Within r²SCAN, lithium calcium germanide (LiCa2Ge2) [No. 12] is found to have a theoretical energy gap of 0.0 eV.

Hf2MoIr intermetallic [No. 225] was studied in r²SCAN, where its theoretical energy gap equals 0.0 eV.